r²SCAN predicts that MgZnSeS (P3m1) has an average net Bader charge per Mg atom of 1.65 e, an average net Bader charge per Zn atom of 0.96 e, an average net Bader charge per Se atom of -1.45 e and an average net Bader charge per S atom of -1.16 e.
r²SCAN predicts that Cu3Ag3Zn2 (Pm) has an ωp of 7.70 eV, a square root of the mean-square Fermi velocity of 11.1 ×10⁵ m/s, a ρ0λ product of 9.82 ×10⁻¹⁶ Ω m², a minimum plasma frequency of 7.08 eV, a largest intraband plasma frequency of 8.76 eV and a ρλ product along the best axis of 7.93 ×10⁻¹⁶ Ω m².
r²SCAN predicts that CaNiAs2 (Cmcm) has a 3d-projected local density of states at the Fermi level per eV per calcium atom of 0.15, a 3d-projected local density of states at the Fermi level per eV per nickel atom of 0.51, a 4s-projected local density of states at the Fermi level per eV per arsenic atom of 0.036 and a 4p-projected local density of states at the Fermi level per eV per arsenic atom of 0.31.
r2SCAN+rVV10 predicts that Nb3SeCl7 (P3m1) has an electric field gradient Vzz at Nb of -8.94 ×10²¹ V/m², a ηQ(Nb) of 0.08, a modulus of the niobium nuclear quadrupole coupling e²Qq/h of 69.2 MHz, a highest pure quadrupole resonance frequency of niobium of 11.5 MHz, an electric field gradient Vzz at Se of -1.50 ×10²¹ V/m² and a ηQ(Se) of 0.00.
r²SCAN predicts that CaB2O4 (Pbcn) has a C11 of 191 GPa, a C12 of 67.8 GPa, a C13 of 66.7 GPa, a C22 of 279 GPa, a C23 of 22.3 GPa and a C33 of 84.0 GPa.
r²SCAN predicts that Pd8InSn2 (C2/m) has an electronic density of states N(EF) with SO coupling of 0.43 per eV per atom.
r2SCAN+rVV10 gives Ge2SbS3 (P21/m) a C46 of 10.9 GPa.
r²SCAN gives BaAg2F8 (I422) an average net Bader charge per Ag atom of 1.54 e, an average net Bader charge per Ba atom of 1.78 e and an average net Bader charge per F atom of -0.61 e.
r²SCAN gives CeYS2 (R-3m) an enthalpy of formation of -2.32 eV/atom.
HSE06 predicts that K3WCl2F6 (P-3m1) has a calculated energy band gap of 2.21 eV.
r²SCAN gives Ca3Zn4Sn2 (C2/m) a hyperbolic bandwidth of 0.00 eV and a mean imaginary part of the interband dielectric function from 800 to 2500 nm of 25.
r²SCAN predicts that LaYAl6 (R3m) has an ωp of 3.28 eV, a square root of the mean-square Fermi velocity of 4.82 ×10⁵ m/s, a ρ0λ product of 24.4 ×10⁻¹⁶ Ω m², a minimum plasma frequency of 2.99 eV, a largest intraband plasma frequency of 3.81 eV and a ρλ product along the best axis of 20.2 ×10⁻¹⁶ Ω m².